First-principles data

MoRh4Ir [Cmmm]
functional: r2SCAN
energy width ΔE of the hyperbolic window: 0.00 eV
mean imaginary dielectric constant ε₂ due to interband transitions at wavelengths of 800 to 2500 nm: 102